DFT results

According to r2SCAN meta-GGA, Li2Ba3Zr(PO4)4 (P3) has a volume per atom of 14.4 Å³/atom. At the r2SCAN meta-GGA level, the tetragonal MgNb2Si2 (2 1 0) surface (P4/mbm, No. 127) shows a vacuum work function of 4.17 eV. At the r2SCAN meta-GGA level, orthorhombic Ag3SnGe4P6 (Fmm2, No. 42) shows a volume per atom of 20.4 Å³/atom. At the r2SCAN+U level, tetragonal Mn2TiO6 (P42/mnm, No. 136) shows a largest site-resolved magnetic moment of 2.53 μB, a magnetization of 0.00 T and a FM stabilisation energy against the most favourable competing order of -14 meV per magnetic atom.